Task: estimate the DFT-PBEsol result for cubic Pd2MnGa in Fm-3m.
Answer: D(E) averaged from about 0.2 eV below to about 0.2 eV above E_F 0.482 states/eV per atom, average band velocity magnitude at E_F 6.534 10⁵ m/s, spin polarization near the Fermi level -20.27 % and max. atomic spin moment m_s 3.747 Bohr magnetons

Task: estimate the DFT-r2SCAN result for Rb2Ga2PbSn in P4mm (remark: doubtful).
Answer: D(E) averaged from about 0.2 eV below to about 0.2 eV above E_F 0.371 states/eV per atom

Q: What does r²SCAN+rVV10 give for orthorhombic Mn3CdO4 in Pmmm (with the lattice vectors of Mg3CdO4)?
A: The D(E) averaged from about 0.2 eV below to about 0.2 eV above E_F is 0.122 states/eV per atom, the spin polarization near the Fermi level is 99.78 % and the max. atomic spin moment m_s is 4.532 Bohr magnetons.

Task: estimate the DFT-PBEsol result for hexagonal Cr2MoVN4 in P-6m2 ((0001)-plane biaxial strain: -2.25%).
Answer: D(E) averaged from about 0.2 eV below to about 0.2 eV above E_F 0.479 states/eV per atom, ΔE vs. the undeformed cell 21.14 meV atom⁻¹ and mean biaxial stress (tension positive) -18.07 GPa

Q: What does LDA (VWN) give for cubic LuNi2 in Fd-3m (with the lattice vectors of ScNi2)?
A: The D(E) averaged from about 0.2 eV below to about 0.2 eV above E_F is 0.552 states/eV per atom and the max. atomic spin moment m_s is 0.000 Bohr magnetons.

Task: estimate the PBEsol+SOC result for tetragonal Ru8Si in I4/mmm.
Answer: D(E) averaged from about 0.2 eV below to about 0.2 eV above E_F 0.936 states/eV per atom

Q: What does DFT-PBEsol give for Ba2Co3O5 in Immm?
A: The D(E) averaged from about 0.2 eV below to about 0.2 eV above E_F is 0.651 states/eV per atom, the spin polarization near the Fermi level is -51.05 % and the max. atomic spin moment m_s is 2.161 Bohr magnetons.

Q: What does DFT-PBEsol give for Ti2Mo2Ru in I4/mmm (+1.2% uniaxial strain along [100])?
A: The D(E) averaged from about 0.2 eV below to about 0.2 eV above E_F is 0.485 states/eV per atom, the ΔE vs. the undeformed cell is 2.163 meV atom⁻¹ and the uniaxial tensile stress (negative in compression) is 4.313 GPa.